Calculated properties

Al₃GeRu₄ (Pmmm, #47); r2SCAN; volume: 13 Å³/atom